DFT results

Calculations on MgCuSSe (space group P3m1) with MACE-MPA-0 (machine-learned potential) yield a V/N of 22 Å³ per atom. With PET-OMAD-S (machine-learned potential), we obtain for MoFeP (space group Pnma) (+1.5% uniaxial strain along [001]) a V/N of 12 Å³ per atom. With DFT (PBEsol), we obtain for Mn3Sn (space group P63/mmc) (-0.5% biaxial strain in the (0001) plane) a V/N of 13 Å³ per atom. With SevenNet-l3i5 (machine-learned potential), we obtain for InGaAl2O6 (space group R3) (-1.6% uniaxial strain along [0001]) a V/N of 10 Å³ per atom. With CHGNet 0.3.0+D3(BJ) (machine-learned potential), we obtain for Al2Te3 (aluminum telluride) (space group R3, rhombohedral) a V/N of 30 Å³ per atom. Calculations on ZrHfGe2Si2 (space group C2, monoclinic) (-1.5% strain applied along the [001] axis) with PET-MAD-S 1.6 (machine-learned potential) yield a V/N of 17 Å³ per atom. Calculations on PbGeSSe (space group R3m) with MACE-MPA-0 (machine-learned potential) yield a V/N of 25 Å³ per atom. Calculations on Ga2AsSb (space group R3m) with DFT (PBEsol) yield a V/N of 26 Å³ per atom.